DFT results

pair of bare Cu(111) and, as its reference, amorphous SiO2 with 4.1 OH/nm², initial uptake of bis(cyclopentadienyl)cobalt after the inhibitor bis(dimethylamino)dimethylsilane (100 Pa; a layer with a one-molecule gap in each cell wherever it stays), precursor pressure at the surface 10 Pa by transition-state theory on r²SCAN+rVV10 (no better than guessing on published processes) (remark: this method missed its lab check on sticking probabilities; first steps on ideal surfaces, not a film's selectivity; one patch of a glass that a learned potential made; the slab has a lower form; this approach missed its lab check on selectivity; uptake on Cu(111) may be too high; uptake on SiO2 is rough) -> log10 of the uptake selectivity for Cu(111) over SiO2 (ratio of rates) at 150 °C 10.9, log10 of the uptake selectivity for Cu(111) over SiO2 (ratio of rates) at 250 °C 8.8, log10 of the uptake selectivity for Cu(111) over SiO2 (ratio of rates) at 350 °C 7.3